compound  space group  functional  remark  energy of hydrogen adsorption with the revised Perdew–Burke–Ernzerhof (RPBE) functional [eV]
Ga3SbTe3 (010) surface  Cm  RPBE  relaxed again to a volume 12% larger than its try's  0.60